Computed values

With transition-state theory with Eckart tunneling on ωB97M-V//ωB97X-D3(BJ), we obtain for the gas-phase protolysis MoI4 + HCl → MoClI3 + HI (remark: this method missed its lab check on rates; part of the path wasn't followed, so the barrier may be higher) a common logarithm of the high-pressure limiting rate coefficient in cm³ molecule⁻¹ s⁻¹ at 100 °C of -19.9, a common logarithm of the high-pressure limiting rate coefficient in cm³ molecule⁻¹ s⁻¹ at 200 °C of -18.4, a common logarithm of the high-pressure limiting rate coefficient in cm³ molecule⁻¹ s⁻¹ at 300 °C of -17.3 and a common logarithm of the high-pressure limiting rate coefficient in cm³ molecule⁻¹ s⁻¹ at 400 °C of -16.6.
Calculations on the gas-phase abstraction Sc(Me-amd)3 + H → Sc(CH3NC(CH2)NCH3)(Me-amd)2 + H2 (Me-amd: N,N'-dimethylacetamidinate) with transition-state theory with Eckart tunneling on PW6B95-D3(BJ)//ωB97X-D3(BJ) (remark: not checked against measurements) yield a common logarithm of the high-pressure limiting rate coefficient in cm³ molecule⁻¹ s⁻¹ at 100 °C of -13.8, a common logarithm of the high-pressure limiting rate coefficient in cm³ molecule⁻¹ s⁻¹ at 200 °C of -13.2, a common logarithm of the high-pressure limiting rate coefficient in cm³ molecule⁻¹ s⁻¹ at 300 °C of -12.7 and a common logarithm of the high-pressure limiting rate coefficient in cm³ molecule⁻¹ s⁻¹ at 400 °C of -12.4.
With transition-state theory with Eckart tunneling on r2SCAN-D4//ωB97X-D3(BJ), we obtain for the gas-phase protolysis TiCpCl3 + HCl → TiCl4 + CpH (remark: the same calculation in ωB97M-V missed its lab check on rates) a common logarithm of the high-pressure limiting rate coefficient in cm³ molecule⁻¹ s⁻¹ at 100 °C of -30.2, a common logarithm of the high-pressure limiting rate coefficient in cm³ molecule⁻¹ s⁻¹ at 200 °C of -26.8, a common logarithm of the high-pressure limiting rate coefficient in cm³ molecule⁻¹ s⁻¹ at 300 °C of -24.5 and a common logarithm of the high-pressure limiting rate coefficient in cm³ molecule⁻¹ s⁻¹ at 400 °C of -22.9.
Calculations on the gas-phase ligand exchange Pt(CH3)2(CO)2 + AlH3 → PtH(CH3)(CO)2 + AlH2(CH3) with transition-state theory with Eckart tunneling on PW6B95-D3(BJ)//ωB97X-D3(BJ) (remark: not checked against measurements; a lower saddle may exist; overstated, as the saddle lies below the reactants) yield a common logarithm of the high-pressure limiting rate coefficient in cm³ molecule⁻¹ s⁻¹ at 100 °C of -10.0, a common logarithm of the high-pressure limiting rate coefficient in cm³ molecule⁻¹ s⁻¹ at 200 °C of -10.7, a common logarithm of the high-pressure limiting rate coefficient in cm³ molecule⁻¹ s⁻¹ at 300 °C of -11.2 and a common logarithm of the high-pressure limiting rate coefficient in cm³ molecule⁻¹ s⁻¹ at 400 °C of -11.5.
Calculations on the reaction WOF4(g) + Si2Cl6(g) → WO(SiCl3)F3(g) + SiCl3F(g) with transition-state theory with Eckart tunneling on r2SCAN-D4//ωB97X-D3(BJ) (remark: not checked against measurements) yield a common logarithm of the high-pressure limiting rate coefficient in cm³ molecule⁻¹ s⁻¹ at 100 °C of -38.3, a common logarithm of the high-pressure limiting rate coefficient in cm³ molecule⁻¹ s⁻¹ at 200 °C of -33.5, a common logarithm of the high-pressure limiting rate coefficient in cm³ molecule⁻¹ s⁻¹ at 300 °C of -30.3 and a common logarithm of the high-pressure limiting rate coefficient in cm³ molecule⁻¹ s⁻¹ at 400 °C of -28.1.
With transition-state theory with Eckart tunneling on r2SCAN-D4//ωB97X-D3(BJ), we obtain for the gas-phase ligand exchange Pt(acac)2 + SiH(CH3)3 → PtH(acac) + Si(CH3)3(OC(CH3)(CHC(CH3)(O))) (acac: acetylacetonate) (remark: not checked against measurements) a common logarithm of the high-pressure limiting rate coefficient in cm³ molecule⁻¹ s⁻¹ at 100 °C of -28.0, a common logarithm of the high-pressure limiting rate coefficient in cm³ molecule⁻¹ s⁻¹ at 200 °C of -25.0, a common logarithm of the high-pressure limiting rate coefficient in cm³ molecule⁻¹ s⁻¹ at 300 °C of -23.1 and a common logarithm of the high-pressure limiting rate coefficient in cm³ molecule⁻¹ s⁻¹ at 400 °C of -21.7.
With transition-state theory with Eckart tunneling on ωB97M-V//ωB97X-D3(BJ), we obtain for the gas-phase reaction Hf(MeCp)2(CH3)2 + SiF(OH)(OSiH3)2 → Hf(OSiF(OSiH3)2)(MeCp)2(CH3) + CH4 (second reactant: a molecular model of a silanol beside a fluoride; surface modeled: silica) (remark: not checked against measurements; overstated, as the saddle lies below the reactants) a common logarithm of the high-pressure limiting rate coefficient in cm³ molecule⁻¹ s⁻¹ at 100 °C of -18.7, a common logarithm of the high-pressure limiting rate coefficient in cm³ molecule⁻¹ s⁻¹ at 200 °C of -18.6, a common logarithm of the high-pressure limiting rate coefficient in cm³ molecule⁻¹ s⁻¹ at 300 °C of -18.5 and a common logarithm of the high-pressure limiting rate coefficient in cm³ molecule⁻¹ s⁻¹ at 400 °C of -18.4.
With transition-state theory with Eckart tunneling on ωB97M-V//ωB97X-D3(BJ), we obtain for the gas-phase abstraction Cu(P(CH3)3)(acac) + NH2 → Cu(P(CH2)(CH3)2)(acac) + NH3 (acac: acetylacetonate) (remark: not checked against measurements; overstated, as the saddle lies below the reactants) a common logarithm of the high-pressure limiting rate coefficient in cm³ molecule⁻¹ s⁻¹ at 100 °C of -12.7, a common logarithm of the high-pressure limiting rate coefficient in cm³ molecule⁻¹ s⁻¹ at 200 °C of -13.1, a common logarithm of the high-pressure limiting rate coefficient in cm³ molecule⁻¹ s⁻¹ at 300 °C of -13.3 and a common logarithm of the high-pressure limiting rate coefficient in cm³ molecule⁻¹ s⁻¹ at 400 °C of -13.4.
With transition-state theory with Eckart tunneling on PBE0-D3(BJ)//ωB97X-D3(BJ), we obtain for the formation of Zr(N(CH3)2)3(SiH3) and SiH3N(CH3)2 from Zr(N(CH3)2)4 and Si2H6 in the gas phase (remark: not checked against measurements) a common logarithm of the high-pressure limiting rate coefficient in cm³ molecule⁻¹ s⁻¹ at 100 °C of -23.0, a common logarithm of the high-pressure limiting rate coefficient in cm³ molecule⁻¹ s⁻¹ at 200 °C of -21.6, a common logarithm of the high-pressure limiting rate coefficient in cm³ molecule⁻¹ s⁻¹ at 300 °C of -20.6 and a common logarithm of the high-pressure limiting rate coefficient in cm³ molecule⁻¹ s⁻¹ at 400 °C of -19.8.
With transition-state theory with Eckart tunneling on CCSD(T)//ωB97X-D3(BJ), we obtain for the gas-phase proton-transfer reaction In(CH3)3 + CH3SH → In(CH3S)(CH3)2 + CH4 (remark: the same calculation in ωB97M-V missed its lab check on rates; its basis overbinds saddles with such heavy atoms, so the barrier is probably too low) a common logarithm of the high-pressure limiting rate coefficient in cm³ molecule⁻¹ s⁻¹ at 100 °C of -19.5, a common logarithm of the high-pressure limiting rate coefficient in cm³ molecule⁻¹ s⁻¹ at 200 °C of -18.6, a common logarithm of the high-pressure limiting rate coefficient in cm³ molecule⁻¹ s⁻¹ at 300 °C of -17.9 and a common logarithm of the high-pressure limiting rate coefficient in cm³ molecule⁻¹ s⁻¹ at 400 °C of -17.3.
With transition-state theory with Eckart tunneling on PW6B95-D3(BJ)//ωB97X-D3(BJ), we obtain for the gas-phase insertion reaction of SiHCl with SiH2Cl2 giving SiH2ClSiHCl2 (remark: the same calculation in ωB97M-V missed its lab check on rates; overstated, as the saddle lies below the reactants; may be far slower at low pressure) a common logarithm of the high-pressure limiting rate coefficient in cm³ molecule⁻¹ s⁻¹ at 100 °C of -13.0, a common logarithm of the high-pressure limiting rate coefficient in cm³ molecule⁻¹ s⁻¹ at 200 °C of -13.2, a common logarithm of the high-pressure limiting rate coefficient in cm³ molecule⁻¹ s⁻¹ at 300 °C of -13.4 and a common logarithm of the high-pressure limiting rate coefficient in cm³ molecule⁻¹ s⁻¹ at 400 °C of -13.5.
With transition-state theory with Eckart tunneling on PW6B95-D3(BJ)//ωB97X-D3(BJ), we obtain for the gas-phase proton-transfer reaction ReF6 + N2H4 → Re(NH2NH)F5 + HF (remark: the same calculation in ωB97M-V missed its lab check on rates; strong spin-orbit coupling is left out) a common logarithm of the high-pressure limiting rate coefficient in cm³ molecule⁻¹ s⁻¹ at 100 °C of -16.4, a common logarithm of the high-pressure limiting rate coefficient in cm³ molecule⁻¹ s⁻¹ at 200 °C of -16.2, a common logarithm of the high-pressure limiting rate coefficient in cm³ molecule⁻¹ s⁻¹ at 300 °C of -16.0 and a common logarithm of the high-pressure limiting rate coefficient in cm³ molecule⁻¹ s⁻¹ at 400 °C of -15.8.
Calculations on the gas-phase abstraction HfF4 + SiCl3 → HfF3 + SiCl3F with transition-state theory with Eckart tunneling on ωB97M-V//ωB97X-D3(BJ) (remark: not checked against measurements; part of the path wasn't followed, so the barrier may be higher; strong spin-orbit coupling is left out) yield a common logarithm of the high-pressure limiting rate coefficient in cm³ molecule⁻¹ s⁻¹ at 100 °C of -16.5, a common logarithm of the high-pressure limiting rate coefficient in cm³ molecule⁻¹ s⁻¹ at 200 °C of -16.1, a common logarithm of the high-pressure limiting rate coefficient in cm³ molecule⁻¹ s⁻¹ at 300 °C of -15.9 and a common logarithm of the high-pressure limiting rate coefficient in cm³ molecule⁻¹ s⁻¹ at 400 °C of -15.6.
Calculations on the gas-phase reaction HN(CH3)2 + SiCl(OSiH3)3 → HCl + Si(OSiH3)3(N(CH3)2) (second reactant: a molecular model of a chloride; surface modeled: silica) with transition-state theory with Eckart tunneling on ωB97M-V//ωB97X-D3(BJ) (remark: not checked against measurements; overstated, as the saddle lies below the reactants) yield a common logarithm of the high-pressure limiting rate coefficient in cm³ molecule⁻¹ s⁻¹ at 100 °C of -17.8, a common logarithm of the high-pressure limiting rate coefficient in cm³ molecule⁻¹ s⁻¹ at 200 °C of -17.5, a common logarithm of the high-pressure limiting rate coefficient in cm³ molecule⁻¹ s⁻¹ at 300 °C of -17.2 and a common logarithm of the high-pressure limiting rate coefficient in cm³ molecule⁻¹ s⁻¹ at 400 °C of -17.0.
Calculations on the gas-phase ligand-exchange reaction WBr5 + SiH2I2 → WBr4I + SiH2BrI with transition-state theory with Eckart tunneling on PBE0-D3(BJ)//ωB97X-D3(BJ) (remark: not checked against measurements; strong spin-orbit coupling is left out) yield a common logarithm of the high-pressure limiting rate coefficient in cm³ molecule⁻¹ s⁻¹ at 100 °C of -22.7, a common logarithm of the high-pressure limiting rate coefficient in cm³ molecule⁻¹ s⁻¹ at 200 °C of -21.4, a common logarithm of the high-pressure limiting rate coefficient in cm³ molecule⁻¹ s⁻¹ at 300 °C of -20.5 and a common logarithm of the high-pressure limiting rate coefficient in cm³ molecule⁻¹ s⁻¹ at 400 °C of -19.9.
With transition-state theory with Eckart tunneling on CCSD(T)//ωB97X-D3(BJ), we obtain for the homogeneous gas reaction in which RhCl3 oxidatively adds HF to afford RhHCl3F (remark: the same calculation in ωB97M-V missed its lab check on rates; a ground state's spin is unsure; part of the path wasn't followed, so the barrier may be higher; needs a change of spin, so may be far slower; may be far slower at low pressure; a path in another spin may be far faster; its basis overbinds saddles with such heavy atoms, so the barrier is probably too low) a log₁₀ k∞ at 100 °C (triplet PES, k∞ in cm³ molec⁻¹ s⁻¹) of -36.5, a log₁₀ k∞ at 200 °C (triplet PES, k∞ in cm³ molec⁻¹ s⁻¹) of -31.3, a log₁₀ k∞ at 300 °C (triplet PES, k∞ in cm³ molec⁻¹ s⁻¹) of -27.9 and a log₁₀ k∞ at 400 °C (triplet PES, k∞ in cm³ molec⁻¹ s⁻¹) of -25.5.